Within r2SCAN+rVV10, Cu(111) on OsB2(110) (ruthenium diboride structure) is found to have a work of separation of 3.51 J/m², a work of adhesion (at most twice the metal's surface energy) of 3.51 J/m², a contact angle of 27 degrees and a spacing of 1.71 Å.
the β-Ga2O3/β-Al1.25Ga0.75O3 heterojunction grown on β-Ga2O3(010) was studied in a dielectric-dependent hybrid+SOC (remark: this method failed a lab check: barrier for holes), where its hole barrier from the first layer into the second equals 0.057 eV.
Within r2SCAN+rVV10 with HSE06 band edges, cuprite Cu2O (110) on a monoclinic As2Se3 (010) substrate is found to have a valence offset (film less substrate) of 0.68 eV and a conduction offset (film less substrate) of 0.66 eV.
W(110) on La2O3(0001) (A-type sesquioxide structure) was studied in r2SCAN+rVV10 with HSE06 band edges, where its electron barrier equals 1.20 eV.
an a-Tb0.8Si0.2O1.6/GaN stack was studied in dielectric-dependent PBE0 (remark: a learned potential made the glass; 4f levels left out), where its calculated insulator gap equals 6.041 eV.
Pnma PtGe(101) on R-3c Al2O3(01-12) was studied in r2SCAN+rVV10 with HSE06 band edges (remark: this method failed a lab check: a barrier's change between two metals on one substrate), where its electron barrier equals 4.24 eV and its hole barrier equals 3.96 eV.
monoclinic Ni3Sn4 (001) grown on cubic BaO (100) was studied in r2SCAN+rVV10, where its shortest distance across equals 2.14 Å and its interface dipole equals 2.79 eV.
Within r2SCAN+rVV10, I41/amd In2S3(001) on F-43m AlAs(100) is found to have a work of separation of 1.75 J/m², a shortest distance across of 2.25 Å and an interface dipole of 0.79 eV.
rhombohedral LaCuO3 (10-14) grown on perovskite YCrO3 (001) was studied in r2SCAN+rVV10 (remark: this method failed a lab check: work of separation), where its work of separation equals 3.42 J/m².
Within r2SCAN+rVV10, MAX-phase Ti2AlN (10-10) grown on hexagonal GaN (10-10) (remark: this method failed a lab check: work of separation) is found to have a work of separation of 1.67 J/m².
orthorhombic TiSi (110) grown on chalcopyrite AgGaTe2 (110) was studied in r2SCAN+rVV10, where its shortest distance across equals 2.51 Å and its interface dipole equals -0.54 eV.
Within r2SCAN+rVV10, tetragonal CuGaSe2 (110) on a cubic GaP (110) substrate is found to have a valence offset (film less substrate) of 0.46 eV.
Within r2SCAN+rVV10, orthorhombic PtSi (100) grown on hexagonal AlN (10-10) (remark: this method failed a lab check: work of separation) is found to have a work of separation of 2.20 J/m².
Within r2SCAN, a ZrSi/InAlP2 (001) Schottky contact is found to have an interface energy of 0.53 J/m².
cubic HoTl (110) grown on ferroelectric orthorhombic ZrO2 (110) was studied in r2SCAN+rVV10, where its shortest distance across equals 2.15 Å and its interface dipole equals 1.50 eV.
Within r2SCAN+rVV10, the interface between Y (0001) and BeO (10−10) (remark: this method failed its lab check) is found to have a work of separation of 1.08 J/m², a work of adhesion (at most twice the metal's surface energy) of 1.08 J/m² and a contact angle of 96 degrees.
Within r2SCAN with HSE06 band edges, TiH2 on AlGaN2(0001) (remark: this method failed its lab check) is found to have an electron barrier of 1.65 eV and a hole barrier of 2.54 eV.
Within r2SCAN, an a-Si0.8In0.2O1.16N0.5/4H-SiC stack (remark: a learned potential made the glass) is found to have an insulator density of 3.152 g/cm³ and an insulator's optical permittivity of 2.865.
Within HSE06+SOC, the Si0.875Ge0.125/Si0.9375Sn0.0625 heterojunction grown on Si0.75Ge0.25(001) is found to have an electron barrier from the first layer into the second of 0.039 eV, a hole barrier from the first layer into the second of -0.068 eV, a calculated first layer's gap of 0.997 eV and a calculated second layer's gap of 0.967 eV.
Pbam Bi2Al4O9(100) on P4/nmm LaOF(100) was studied in r2SCAN+rVV10 with HSE06 band edges, where its valence offset (film less substrate) equals 0.26 eV and its conduction offset (film less substrate) equals -2.27 eV.
Sn substituting for Si at the CoSi2(110)/Si(110) interface (1.59×10¹⁴ cm⁻²) was studied in r2SCAN (remark: the contact is strongly strained; an idealized interface; this method failed its lab check), where its segregation energy (from the interior of Si) equals -0.16 eV, its segregation energy (from the interior of CoSi2) equals -1.08 eV and its partition energy (inside CoSi2 less inside Si) equals 0.92 eV.
an Ir2Si/Si (100) Schottky contact, with Zr segregated at the interface was studied in r2SCAN, where its interface energy equals -0.46 J/m².
the Si0.96875Sn0.03125/Si0.65625Ge0.34375 heterojunction grown on Si(001) was studied in HSE06+SOC, where its electron barrier from the first layer into the second equals 0.123 eV, its hole barrier from the first layer into the second equals -0.219 eV, its calculated first layer's gap equals 0.971 eV and its calculated second layer's gap equals 0.875 eV.
a TaNi2/β-Ga2O3 (-201) Schottky contact was studied in r2SCAN, where its interface energy equals 0.06 J/m².